Relaxed structures from a DFT study of N on O's site next to a vacancy of Mg in MgO (Fm-3m)

They can include metastable forms, forms that only their symmetry keeps from distorting, and reference structures, such as a clean host or a free molecule. Many lattices were held, and may come from another functional. Learned potentials proposed many of the starting structures, and made any amorphous part.

A supercell with the defect (79 Mg, 1 N and 79 O atoms, charge -1, net moment 2 μB), relaxed in HSE06:
159
Lattice="4.2038 8.4076 -8.4076 8.4076 8.4076 4.2038 8.4076 -8.4076 4.2038" pbc="T T T"
Mg 4.219 8.42 -8.397
Mg 4.205 6.31 -6.303
O 6.306 6.298 -6.306
Mg 6.306 8.398 -6.306
Mg 8.339 10.578 -6.303
O 8.398 2.096 -4.208
Mg 10.519 2.109 -4.194
Mg 4.206 4.204 -4.205
O 6.307 4.204 -4.204
Mg 8.402 4.204 -4.206
O 10.483 4.202 -4.223
Mg 12.665 4.2 -4.153
O 4.206 6.305 -4.206
Mg 6.302 6.31 -4.2
O 8.398 6.304 -4.206
Mg 10.491 6.298 -4.222
O 6.303 8.392 -4.188
Mg 8.392 8.42 -4.215
O 10.507 8.409 -4.203
O 8.408 10.513 -4.201
Mg 10.5 10.516 -4.214
O 10.536 12.61 -4.186
Mg 6.303 0.002 -2.09
O 8.405 -0.001 -2.1
Mg 10.522 0.014 -2.102
O 12.6 -0.014 -2.104
O 14.713 1.97 -2.102
O 2.106 2.088 -2.124
Mg 4.193 2.111 -2.091
O 6.302 2.097 -2.103
Mg 8.404 2.097 -2.099
O 10.491 2.092 -2.105
Mg 12.68 2.17 -2.105
O 4.215 4.207 -2.119
Mg 6.292 4.204 -2.087
O 8.395 4.203 -2.106
Mg 10.478 4.19 -2.108
O 12.467 4.22 -2.114
Mg 12.519 6.245 -2.146
O 6.296 6.307 -2.091
Mg 8.396 6.311 -2.105
O 10.474 6.322 -2.111
N 14.712 6.273 -2.101
O 8.401 8.411 -2.101
Mg 10.497 8.408 -2.109
O 12.63 8.389 -2.11
O 16.796 8.389 -2.095
Mg 14.713 8.516 -2.103
Mg 8.395 10.515 -2.11
O 10.514 10.499 -2.103
Mg 12.6 10.518 -2.106
O 14.713 10.528 -2.102
Mg 10.502 12.608 -2.108
O 12.616 12.61 -2.099
Mg 14.713 12.62 -2.102
Mg 14.714 2.169 -0.067
Mg 12.687 4.21 -0.076
Mg 16.762 4.2 -0.051
Mg 6.301 -2.095 0.006
O 8.408 -2.098 0
Mg 10.514 -2.096 -0.007
O 2.105 -0.016 -0.016
Mg 4.192 0.013 0.012
O 6.304 0.008 0.003
Mg 8.408 0.006 0
O 10.511 0.008 -0.003
Mg 12.623 0.014 -0.013
O 4.201 2.11 0.002
Mg 6.292 2.115 0.013
O 8.408 2.103 0
Mg 10.523 2.115 -0.014
O 12.614 2.11 -0.002
O 6.32 4.21 -0.007
Mg 8.408 4.204 0
O 10.495 4.21 0.007
Mg 6.308 6.296 0.005
O 8.408 6.309 0
Mg 10.507 6.296 -0.006
O 12.644 6.307 -0.034
O 16.843 6.308 0.027
Mg 18.936 6.298 0.017
Mg 8.408 8.406 0
O 10.517 8.397 -0.009
Mg 12.621 8.392 -0.008
O 14.719 8.391 -0.017
Mg 16.82 8.399 0.005
O 18.92 8.408 -0.002
Mg 10.511 10.499 -0.004
O 12.619 10.501 -0.01
Mg 14.711 10.519 0.014
O 10.515 12.607 -0.009
Mg 2.101 2.169 0.066
Mg 4.129 4.211 0.075
O 14.723 4.218 0.145
Mg 14.756 6.244 0.087
Mg 6.313 -4.207 2.107
O 8.393 -4.207 2.078
Mg 10.509 -4.22 2.071
Mg 4.202 -2.098 2.099
O 6.299 -2.1 2.094
Mg 8.393 -2.111 2.087
O 10.506 -2.085 2.068
Mg 12.608 -2.11 2.098
O 4.215 -0.014 2.103
Mg 6.293 0.014 2.102
O 8.411 -0.001 2.1
Mg 10.512 0.002 2.089
O 12.604 -0.004 2.108
Mg 14.707 0.01 2.095
O 6.325 2.092 2.105
Mg 8.411 2.097 2.098
O 10.513 2.097 2.103
Mg 12.622 2.11 2.09
O 14.709 2.088 2.123
O 4.348 4.22 2.113
Mg 6.337 4.19 2.107
O 8.42 4.203 2.106
Mg 10.523 4.204 2.086
O 12.6 4.207 2.118
Mg 14.713 4.188 2.132
O 16.83 4.201 2.125
O 6.341 6.322 2.11
Mg 8.42 6.311 2.104
O 10.519 6.307 2.09
Mg 12.614 6.298 2.106
O 14.717 6.323 2.135
Mg 16.83 6.297 2.116
O 18.924 6.307 2.109
O 8.414 8.411 2.1
Mg 10.516 8.417 2.108
O 12.618 8.403 2.095
O 10.5 -4.189 4.058
Mg 10.467 -2.163 4.116
O 8.407 -6.303 4.201
O 8.38 -2.1 4.176
O 12.579 -2.1 4.237
Mg 8.403 -0.009 4.198
O 10.504 -0.016 4.22
Mg 12.602 -0.016 4.212
O 14.705 -0.01 4.213
O 8.417 2.096 4.207
Mg 10.511 2.111 4.189
O 12.604 2.093 4.213
Mg 14.712 2.091 4.207
O 16.815 2.093 4.204
Mg 8.413 4.204 4.206
O 10.508 4.204 4.204
Mg 12.609 4.204 4.204
O 14.707 4.199 4.212
Mg 16.815 4.197 4.204
O 8.417 6.304 4.205
Mg 10.513 6.309 4.199
O 12.609 6.305 4.205
Mg 12.703 -2.163 6.349
Mg 14.726 0 6.313
Mg 12.623 2.111 6.309
O 14.709 2.092 6.306
Mg 16.828 2.108 6.313
O 12.606 4.202 6.302
